First-principles data

| Compound | Symmetry | Method | Remark | net spin moment [μB per atom] |
|---|---|---|---|---|
| silicon diselenide | Cmce, orthorhombic | r2SCAN+rVV10 | - | 0.00 |
| Ba4Mn2TaSbO11F | I4_1md, tetragonal | r2SCAN | - | 0.00 |
| LiYTe2 | P2/m, monoclinic | r2SCAN | - | 0.00 |
| Sm2Mn2Co15 | R-3m | r2SCAN | 4f moments left out | 1.66 |
| SrLaCrTcO6 | P2_1, monoclinic | r2SCAN+U | - | 0.00 |
| Ca2CuSnGeAs | P6_3mc, hexagonal | r2SCAN | - | 0.00 |
| Lu4O5 | P-1, triclinic | r2SCAN | the magnetic order is undecided | 0.03 |
| SmPtGeBr7 | Cmc2_1, orthorhombic | r2SCAN+rVV10 | 4f moments left out | 0.00 |
| Ni2ScNbO6 | R32, rhombohedral | r2SCAN+U | - | 0.00 |
| NiSiBO4 | I-4, tetragonal | r2SCAN+U | - | 0.14 |
| FeCo3 | P4/mmm, tetragonal | r2SCAN | - | 2.14 |
| InZr3N5 | Pbam, orthorhombic | r2SCAN | - | 0.00 |
| PtAu2ZrO5 | P-1, triclinic | r2SCAN | the magnetic order is undecided | 0.02 |
| SrZrN2 | R-3m, rhombohedral | r2SCAN | - | 0.00 |
| CsNaLaTaO5 | P4/nmm | r2SCANh | - | 0.00 |
| PtO(NO3)2 | P2_1, monoclinic | r2SCAN+rVV10 | - | 0.00 |
| Ta4SnAs5 | Pmm2, orthorhombic | r2SCAN+rVV10 | - | 0.00 |
| Zr2CuSi | P4/mbm, tetragonal | r2SCAN | - | 0.00 |
| monazite-type CaSeO4 | P21/c | r2SCAN | - | 0.00 |
| manganese(II) fluoride | Fd-3m, cubic | HSE06 | - | 0.00 |
| Cs2NiCoO4 | C2, monoclinic | r2SCAN+U | - | 0.00 |
| AlSnN | P3m1 | r2SCAN+rVV10 | - | 0.00 |
| AlVO3 | R32, rhombohedral | HSE06 | - | 0.00 |
| Lu2O3 | Pnma | r2SCAN | - | 0.00 |